Computed values

formula & space group & case & functional & lattice constant a [Å] & lattice constant c [Å] & density [g/cm³] & mean distance to the nearest neighbour [Å] & shortest distance from Zn to its first shell of neighbours [Å] & longest distance from Zn to its first shell of neighbours [Å] \\
\hline
CdZn4Se5 & I-4m2 & -2% uniaxial strain along [001] & GGA-PBE & 4.143 & 28.70 & 5.183 & 2.504 & 2.485 & 2.491 \\